compound, space group, functional, energy of mixing from GeTe and SnTe in the R3m structure [meV/atom]
ordered Sn0.5Ge0.5Te, #6, HSE06, 19.61